{"compound": "Nb2Ir2In (100) surface", "space_group": "P4/mbm, tetragonal", "system": "7.7 Å film", "method": "rev-vdW-DF2", "density of electronic states g(E) within roughly 0.2 eV on either side of the Fermi level [states/eV per atom]": 0.903}
{"compound": "TaPt8 (001) surface", "space_group": "I4/mmm, tetragonal", "system": "3.9 Å film", "method": "LDA", "density of electronic states g(E) within roughly 0.2 eV on either side of the Fermi level [states/eV per atom]": 1.020}
{"compound": "Au2Cu8Ge", "space_group": "C2/m", "system": "(110) surface, 9.6 Å film", "method": "r²SCAN", "density of electronic states g(E) within roughly 0.2 eV on either side of the Fermi level [states/eV per atom]": 0.365}
{"compound": "MnCu2Ga", "space_group": "Fm-3m, cubic", "method": "r²SCAN", "density of electronic states g(E) within roughly 0.2 eV on either side of the Fermi level [states/eV per atom]": 0.291, "Fermi-surface average of vF [10⁵ m/s]": 8.558, "spin polarisation in the vicinity of the Fermi level [%]": -6.25, "largest local spin magnetic moment μ_spin [μB]": 3.811}
{"compound": "Nb6Cr7", "space_group": "R-3m", "system": "(10-11) surface, 4.2 Å film", "method": "GGA-PBEsol", "density of electronic states g(E) within roughly 0.2 eV on either side of the Fermi level [states/eV per atom]": 1.396}
{"compound": "ordered Mg0.5Zn0.5La (110) surface", "space_group": "P4/mmm, tetragonal", "system": "10.7 Å film", "method": "vdW-DF-cx", "density of electronic states g(E) within roughly 0.2 eV on either side of the Fermi level [states/eV per atom]": 0.959}
{"compound": "BaCaSb", "space_group": "P4/nmm, tetragonal", "method": "HSE12s", "density of electronic states g(E) within roughly 0.2 eV on either side of the Fermi level [states/eV per atom]": 1.493}
{"compound": "ZrNi3Ge2 (10-10) surface", "space_group": "P63/mmc, hexagonal", "system": "6.8 Å film", "method": "r²SCAN", "density of electronic states g(E) within roughly 0.2 eV on either side of the Fermi level [states/eV per atom]": 0.625}
{"compound": "CaYRhGa (010) surface", "space_group": "Amm2, orthorhombic", "system": "6.0 Å film", "method": "HSE12s", "density of electronic states g(E) within roughly 0.2 eV on either side of the Fermi level [states/eV per atom]": 0.749}
{"compound": "ordered TaW0.2Mo0.8", "space_group": "P4/mmm, tetragonal", "method": "HSE", "density of electronic states g(E) within roughly 0.2 eV on either side of the Fermi level [states/eV per atom]": 0.624}
{"compound": "Ag7Cu2 (010) surface", "space_group": "P-1, triclinic", "system": "9.6 Å film", "method": "r²SCAN", "remark": "doubtful", "density of electronic states g(E) within roughly 0.2 eV on either side of the Fermi level [states/eV per atom]": 0.317}
{"compound": "VMo2C2 (11-20) surface", "space_group": "R-3m, rhombohedral", "system": "10.3 Å film", "method": "GGA-PBEsol", "density of electronic states g(E) within roughly 0.2 eV on either side of the Fermi level [states/eV per atom]": 0.704}
{"compound": "VNi2Al", "space_group": "P4/mmm", "method": "r²SCAN", "density of electronic states g(E) within roughly 0.2 eV on either side of the Fermi level [states/eV per atom]": 0.881, "Fermi-surface average of vF [10⁵ m/s]": 3.326}
{"compound": "SnGe2 (001) surface", "space_group": "Imma, orthorhombic", "system": "12.0 Å film, hydrogen-capped", "method": "GGA-PBEsol", "density of electronic states g(E) within roughly 0.2 eV on either side of the Fermi level [states/eV per atom]": 0.038, "surface energy γ relative to the bulk crystal and gas-phase H2 [J m⁻²]": 0.588}
{"compound": "NiAgCu2 (11-20) surface", "space_group": "R3m, rhombohedral", "system": "5.3 Å film", "method": "HSE", "density of electronic states g(E) within roughly 0.2 eV on either side of the Fermi level [states/eV per atom]": 0.267, "largest local spin magnetic moment μ_spin [μB]": 1.025}
{"compound": "Zr3O2", "space_group": "R-3c, rhombohedral", "method": "LDA", "density of electronic states g(E) within roughly 0.2 eV on either side of the Fermi level [states/eV per atom]": 0.247}
{"compound": "HfZrSn", "space_group": "Pnma", "system": "(100) surface, 11.7 Å film", "method": "r²SCAN+SOC", "density of electronic states g(E) within roughly 0.2 eV on either side of the Fermi level [states/eV per atom]": 1.038}
{"compound": "V8Sn", "system": "(101) film, about 12 Å thick ({310} on the underlying cubic axes)", "method": "GGA-PBEsol", "density of electronic states g(E) within roughly 0.2 eV on either side of the Fermi level [states/eV per atom]": 1.155}
{"compound": "NbTe3", "space_group": "Cmcm, orthorhombic", "system": "two-dimensional crystal, 1 layer", "method": "LDA", "density of electronic states g(E) within roughly 0.2 eV on either side of the Fermi level [states/eV per atom]": 0.512}
{"compound": "Fe7Co (100) surface", "space_group": "I4/mmm, tetragonal", "system": "9.9 Å film", "method": "HSE", "density of electronic states g(E) within roughly 0.2 eV on either side of the Fermi level [states/eV per atom]": 0.422, "largest local spin magnetic moment μ_spin [μB]": 3.210}
{"compound": "Ti2Ta", "space_group": "P6/mmm", "system": "(10-11) surface, 4.5 Å film", "method": "HSEsol", "remark": "doubtful: the cells may differ in a second way, such as a distortion that only some of them made, so their differences needn't come from the stated change", "density of electronic states g(E) within roughly 0.2 eV on either side of the Fermi level [states/eV per atom]": 1.166}
{"compound": "Sc4Pd2AgIn (10-10) surface", "space_group": "R-3m, rhombohedral", "system": "4.1 Å film", "method": "HSE", "density of electronic states g(E) within roughly 0.2 eV on either side of the Fermi level [states/eV per atom]": 0.839}
{"compound": "Mg5MnPt6 (001) surface", "space_group": "Immm, orthorhombic", "system": "6.2 Å film", "method": "GGA-PBEsol", "remark": "doubtful", "density of electronic states g(E) within roughly 0.2 eV on either side of the Fermi level [states/eV per atom]": 0.442}
{"compound": "Au5Cu4Ge", "space_group": "P4/mmm, tetragonal", "method": "HSE", "density of electronic states g(E) within roughly 0.2 eV on either side of the Fermi level [states/eV per atom]": 0.238}